trigonal Sc$_{3}$AgIn$_{2}$ [P$\bar{3}$m1], point defect $\mathrm{Cd_{Ag}}$, 1/6 substitution by DFT-r2SCAN -> length of lattice vector a 4.971 Å, c lattice constant 12.18 Å, ⟨d⟩ from the doped site to its 14 NNs 3.248 Å, per-atom volume change ΔV/V$_{0}$ 0.393 %
tetragonal SrTiO$_{3}$, point defect $\mathrm{Gd_{Ti}}$, 1/8 substitution by DFT-r2SCAN -> substitution energy E$_{sub}$ 3.8 eV
LaPd4Sn6 [I-42m], (001) surface, 5.0 Å film by DFT-HSE06 (remark: doubtful: it includes the strain energy of another functional's geometry) -> γ$_{surf}$ 0.8 J/m²
orthorhombic RbLiCl$_{2}$ [Cmcm], (100)-oriented surface, 8.2-Å-thick slab by PET-OMat-S+D3(BJ) (machine-learned potential) -> γ$_{surf}$ 0.3 J/m²
tetragonal NbMoO$_{4}$ [I$\bar{4}$m2], (100)-oriented surface, 7.9-Å-thick slab by DFT-r2SCAN -> mean density of states in a window of roughly ±0.2 eV centred on E$_{F}$ 0.228 states/eV per atom
orthorhombic GaSF [Pnnm], point defect $\mathrm{As_{S}}$, 1/8 substitution by DD-r2SCANH -> calculated largest spacing between adjacent energy levels near the Fermi level 2.963 eV, calculated E$_{gap}$ (HOMO-LUMO) 2.963 eV, net spin magnetization integrated over the cell 1 μB, largest atomic spin magnetic moment 0.426 μB
monoclinic Co$_{2}$Pt$_{2}$NiAl [C2/m], (010)-oriented surface, 3.7-Å-thick slab by r2SCAN+rVV10 (remark: doubtful: it includes the strain energy of another functional's geometry) -> γ$_{surf}$ 2.3 J/m²
TaNbMoP3 [P3m1] by DFT-PBEsol -> mean density of states in a window of roughly ±0.4 eV centred on E$_{F}$ 0.353 states/eV per atom
triclinic Cd$_{7}$Se$_{3}$Te$_{4}$ [P1], point defect $\mathrm{Sb_{Te}}$ (site 2 of 4), 1/8 substitution by optB88-vdW (remark: doubtful: it includes the strain energy of another functional's geometry) -> substitution energy E$_{sub}$ 1.5 eV
monoclinic Hf$_{3}$PtSe$_{8}$ [C2/m], neutral point defect $\mathrm{Vac_{Hf}}$ (site 1 of 2), 36-site supercell by SOGGA -> calculated largest spacing between adjacent energy levels near the Fermi level 0.205 eV, calculated E$_{gap}$ (HOMO-LUMO) 0.196 eV
tetragonal Al$_{2}$PAs [P$\bar{4}$m2], neutral point defect $\mathrm{Vac_{P}}$, 32-site supercell, all Δμ = 0 relative to the elemental phases by WC (remark: doubtful: it includes the strain energy of another functional's geometry) -> energy of formation 4.2 eV
cubic NbZn$_{15}$Se$_{16}$ [I$\bar{4}$3m] by DFT-PBEsol -> length of lattice vector a 11.32 Å
tetragonal Ta$_{8}$Au [I4/mmm], (110)-oriented surface, 20.4-Å-thick slab by DFT-HSE06 -> mean density of states in a window of roughly ±0.2 eV centred on E$_{F}$ 0.736 states/eV per atom
orthorhombic Ba$_{2}$ZnSb$_{2}$ [Cmc2$_{1}$] by DFT-r2SCAN -> formation energy per atom -1.0 eV/atom
monoclinic Hf$_{2}$TeS$_{3}$Cl$_{4}$ [Cm] by DFT (LDA) (remark: doubtful: it includes the strain energy of another functional's geometry) -> ΔE$_{mix}$ vs. C2/m HfS$_{2}$Cl$_{2}$ and C2/m HfTe$_{2}$Cl$_{2}$ -4.604 meV/atom
tetragonal Ta$_{4}$MoC$_{4}$ [I4/m], (100)-oriented surface, 10.4-Å-thick slab by DFT-PBEsol -> vacuum work function 3.7 eV